We ran PET-MAD-S 1.6 (machine-learned potential) on RuCu8 (I4/mmm) (remark: without LO-TO splitting) and found that its ω_max(Γ) is 228 cm⁻¹.

When Ca4NAsTe (Cmcm) is calculated with PET-OMAD-S (machine-learned potential), the shear modulus (VRH average) is 37.12 GPa, the E_Hill is 89.78 GPa, the Voigt-Reuss-Hill Poisson ratio ν_VRH is 0.209, the longitudinal wave speed cL in a polycrystal is 5.200 km s⁻¹, the vt (polycrystal) is 3.153 km s⁻¹ and the Debye temperature from elastic wave velocities is 359.9 K.

We ran PET-OMAD-S (machine-learned potential) on Ta2V2CN (Pm, #6) and found that its atomic volume is 11.9 Å^3/atom.

When CaAgCdSi2 (I-4m2, #119) is calculated with hybrid DFT (HSE06) (remark: without LO-TO splitting), the ω_max(Γ) is 472 cm⁻¹.